Computed values

At the rev-vdW-DF2 level, the band of the antisymmetric deformation of CH3 bonded to Si (6 modes per cell) at the reacting site after the step O-H* + SiMe3(NMe2) → O-SiMe3* + HNMe2 on dried non-crystalline SiO2 with strained, surface-exposed Si and an areal density of 1.4 free OH per nm² (1.5 nm² supercell) (remark: not checked against measurements; one small patch, and a learned potential made the glass; the product may have lower forms) shows a per-cell infrared absorption intensity for light polarized normal to the surface of 5.1 km/mol.

According to r2SCAN+rVV10, the band of the antisymmetric Si-Cl stretch of Cl bonded to Si (one mode per cell) at the reacting site after the step SiH2Cl2(g) → SiHCl2* + H* (at the two atoms of one dimer (bare Ge and bare Ge)) on clean Si(001)-2×1 (2.4 nm² cell) (remark: not checked against measurements; this method's intensities are noisy on Si and Ge, and weak ones by twofold or more; the product may have lower forms) has a per-cell infrared absorption intensity for light polarized normal to the surface of 0.4 km/mol.